crystal  space group  system  functional  remark  result
AlN (wurtzite), Mg content 16.7% and Zr content 16.7% of cation sites  -  fully relaxed, single Al32Mg8Zr8N48 SQS, single domain  DFT-HSE06  not checked against measurements  elastic constant C11 307 GPa; elastic constant C12 140 GPa; elastic constant C13 121 GPa; elastic constant C33 228 GPa; elastic constant C44 99 GPa
alpha-Pt3Nb  -  crystal structure from r2SCAN, cell edges a, c, b in order of increasing length  DFT-HSE06  -  ballistic conductance per area (across the (001) plane) 0.279 ×10¹⁵ S/m²; ballistic conductance per area (across the (100) plane) 0.536 ×10¹⁵ S/m²; ballistic conductance per area (across the (010) plane) 0.551 ×10¹⁵ S/m²; ballistic conductance per area (across the (110) plane) 0.525 ×10¹⁵ S/m²; ballistic conductance per area (across the (101) plane) 0.447 ×10¹⁵ S/m²; ballistic conductance per area (across the (011) plane) 0.436 ×10¹⁵ S/m²
(2×1) phase of H on Si(100) with all dimers doubly occupied (one H per dimer atom)  -  ordered monolayer of the alkene C4H8 (Si-H* + R-CH=CH2 → Si-CH2CH2R*, R = ethyl), coverage 3.38 molecules nm⁻², 2 per surface cell  BEEF-vdW on rev-vdW-DF2 geometries  not checked against measurements  reaction energy per molecule (from the uncoated surface and the gas, negative if favourable) -1.27 eV
clean amorphous InGaZnO4 surface  -  C atom (bonded to 3 H and Zn) of intact adsorbed ZnMe2, coverage 0.86 × 10¹⁴ cm⁻²  r²SCAN ΔSCF on r²SCAN+rVV10 geometries  its lab check passed, but had no case like this; one small patch, and a learned potential made the glass; at best metastable, as a reacted form is lower  core-level C 1s binding energy (from the vacuum level of the adsorbate-free surface, calibrated to one measured line) 289.12 eV
B6C  Cmcm  -  RPBE//rev-vdW-DF2  not checked against measurements  formation energy -0.03 eV per atom
a-In–Ga–Zn–O with cation ratio In:Ga:Zn = 2:1:1  -  nearest metal to an H on metal at an O vacancy holding one H (charge -1; with two electrons trapped on metals)  HSE06 ΔSCF on r²SCAN geometries  not checked against measurements; a learned potential made the glass; without the cell's charged background, about 0.2 eV higher per unit of positive charge; most sites may ionize in a larger cell; some sites include a lasting rearrangement of the glass; most sites are probably less stable than at charge +1  core-level In 3d binding-energy shift (relative to its element's mean in the defect-free film, mean over 4 sites where that is In) -0.06 eV; core-level In 3d binding-energy shift (relative to its element's mean in the defect-free film, lowest of 4 sites where that is In) -0.35 eV; core-level In 3d binding-energy shift (relative to its element's mean in the defect-free film, highest of 4 sites where that is In) 0.16 eV; core-level Zn 2p binding-energy shift (relative to its element's mean in the defect-free film, mean over 6 sites where that is Zn) 0.17 eV; core-level Zn 2p binding-energy shift (relative to its element's mean in the defect-free film, lowest of 6 sites where that is Zn) -0.13 eV; core-level Zn 2p binding-energy shift (relative to its element's mean in the defect-free film, highest of 6 sites where that is Zn) 0.29 eV
gas-phase reaction SnH3(iPr) → SnH4 + propene  -  -  transition-state theory on r²SCAN-D4//PBE0-D3(BJ)  not checked against measurements  log10 of the high-pressure rate constant in s⁻¹ (200 °C) -22.7; log10 of the high-pressure rate constant in s⁻¹ (300 °C) -16.3; log10 of the high-pressure rate constant in s⁻¹ (400 °C) -11.9
isolated neutral Mg–Ar diatomic system  -  lowest-energy spin-unrestricted solution found  scalar-relativistic r²SCAN  -  expectation value of S² (1.5 Å apart) 0.00; expectation value of S² (1.6 Å apart) 0.00; expectation value of S² (1.8 Å apart) 0.00; expectation value of S² (2 Å apart) 0.00; expectation value of S² (2.2 Å apart) 0.00; expectation value of S² (2.4 Å apart) 0.00
NH2NH adsorbed on Mo(110) in the presence of 1.1 preadsorbed ethylbenzene molecules per nm²  -  1.75 nm² cell, PhEt: ethylbenzene  rev-vdW-DF2  -  net Bader charge on the adsorbate -0.53 e; work function change on adsorption -0.34 eV; highest harmonic wavenumber of the adsorbate 3327 cm-1
TiN  Fm-3m  (221) surface, unreconstructed, vicinal to N-ended (111), second lowest-energy edge termination in PBEsol at midway chemical potentials, whose least coordinated atom is N with 2 neighbours, with 0.33 more N atoms per period than the crystal and its terraces would have  DFT-PBEsol  not checked against measurements; may include a rearrangement that the flat terrace's cell can't make  surface energy (chemical potentials midway between the pure elements' limits) 5.07 J/m²
c-In2O3  -  Ti–O defect pair (Ti_{In}–O_{i}), ground-state structure at each charge state q  DD-r²SCAN  the supercell may bias an open shell's anisotropy; not checked against measurements  slope of the formation energy with tensile biaxial strain in the (001) plane (charge +2, Fermi level at the valence band top, minimum over orientations) -51 meV/%; slope of the formation energy with tensile biaxial strain in the (001) plane (charge +2, Fermi level at the valence band top, maximum over orientations) -5 meV/%; slope of the formation energy with tensile strain under uniaxial stress along [110] (charge +2, Fermi level at the valence band top, minimum over orientations) -45 meV/%; slope of the formation energy with tensile strain under uniaxial stress along [110] (charge +2, Fermi level at the valence band top, maximum over orientations) 9 meV/%
a-InGaO (In:Ga = 1:1)  -  H atom (neighbours Ga at 1.60 Å (which has 3 O), In at 1.97 Å (5 O); nearest O at 2.50 and 2.67 Å) at an O vacancy holding two H (charge 0; as two H on metals; the missing O was bonded to 1 In and 2 Ga; nearest metals Ga at 1.8 Å, In at 2.1 Å, Ga at 2.9 Å, Ga at 3.0 Å and Ga at 3.3 Å)  LAK on r²SCAN geometries  such values missed their lab check, which had only other elements; a learned potential made the glass; includes a lasting rearrangement of the glass  quadrupole coupling C_Q of ²H 0.082 MHz; field-gradient asymmetry η 0.26